Calculated properties

[rev-vdW-DF2] otherwise hydrogen-terminated Si(110) surface, band of the Si-Cl stretch of Cl bonded to Si (one mode per cell) at the reacting site after the step SiH2Cl2(g) → SiH2Cl* + Cl* (at two bonded surface atoms (bare Ge and bare Ge)), cell area 1.3 nm² (remark: not checked against measurements; the product may have lower forms): infrared intensity (per cell, field normal to the surface) = 26 km/mol
[PBEsol] α-cristobalite SiO2(101) with 4.9 single silanols per nm², band of the symmetric C-H stretch of CH3 bonded to N (2 modes per cell) at the reacting site after the step O-Hf(C5H5)(NMe2)2* → O-HfH(C5H5)(NMe2)* + MeN=CH2 (earlier: HfCp(NMe2)3 binds at O-H and loses NMe2 as HNMe2), 1.6 nm² cell (remark: not checked against measurements; the product may have lower forms): infrared intensity (per cell, field normal to the surface) = 34 km/mol